Calculated properties

compound & symmetry & case & theory & result \\
\hline
TiSiC$_{2}$ & P6$_{3}$mc & +3.6% shear deformation between [0001] and [11$\bar{2}$0] & MACE-MPA-0 (machine-learned potential) & strain energy E$_{s}$ 3.018 meV atom⁻¹; shear stress 2.360 GPa \\
Sc$_{3}$ZrAu$_{2}$ & P4/mmm & - & DFT-HSE06 & formation enthalpy -0.6 eV/atom \\